Simulation summary

the reaction Ta(NH3)Cp(CO)4* → Ta(NH3)Cp(CO)3* + CO* on N-terminated ε-TaN(10-11); harmonic transition-state theory on optB88-vdW//rev-vdW-DF2 (remark: the same calculation in rev-vdW-DF2 missed its lab check on barriers); lg(k$_{fwd}$/s⁻¹) at 200 °C 11.2; lg(k$_{fwd}$/s⁻¹) at 300 °C 11.5; lg(k$_{fwd}$/s⁻¹) at 400 °C 11.6; log10(k$_{rev}$/s⁻¹) at 300 °C, per site at unit coverages 0.0
reaction SiH2Cl2* → SiH2Cl* + Cl* on Si-terminated CoSi2(111) precovered with 2.7 Me-amd per nm², 1.49 nm² cell, Me-amd: N,N'-dimethylacetamidinate; harmonic transition-state theory on RPBE//rev-vdW-DF2 (remark: the layer has a lower arrangement that the search missed; the barrier may be too low, as DFT didn't follow the whole path; the reactant is unbound in this method, so this means little); lg(k$_{fwd}$/s⁻¹) at 200 °C 7.6; lg(k$_{fwd}$/s⁻¹) at 300 °C 8.4; lg(k$_{fwd}$/s⁻¹) at 400 °C 8.9
dissociation of adsorbed SiHCl$_3$ into adsorbed SiCl$_3$ and H on the I-covered, Si-terminated Mo$_3$Si(110) surface (5.9 I nm⁻²), A = 1.35 nm²; harmonic transition-state theory on rev-vdW-DF2 (remark: this method missed its lab check on clean surfaces' barriers; the barrier may be too high, as the path starts above the reactants' lowest state; the layer rearranges into a higher form than its reference, and a lower one may exist; may be too fast, as any rise to the separated fragments isn't counted); lg(k$_{fwd}$/s⁻¹) at 200 °C -5.0; lg(k$_{fwd}$/s⁻¹) at 300 °C -2.1; lg(k$_{fwd}$/s⁻¹) at 400 °C -0.1; log10 of the reactive sticking coefficient at 300 °C, neglecting site blocking by the layer -15.9
SiH$_3$N(CH$_3$)$_2$* → SiH$_2$N(CH$_3$)$_2$* + H* on the Si-terminated NbSi$_2$(10$\bar{1}$2) surface with 3.9 N(CH$_3$)$_2$/nm² preadsorbed, A = 1.53 nm²; harmonic transition-state theory on rev-vdW-DF2 (remark: this method missed its lab check on clean surfaces' barriers; an adsorbed state may be short-lived; the layer rearranges into a higher form than its reference, and a lower one may exist; getting through the layer probably has a higher barrier; no saddle, as the path falls straight to the products; may be too fast, as any rise to the separated fragments isn't counted); lg(k$_{fwd}$/s⁻¹) at 200 °C 11.0; lg(k$_{fwd}$/s⁻¹) at 300 °C 10.8; lg(k$_{fwd}$/s⁻¹) at 400 °C 10.6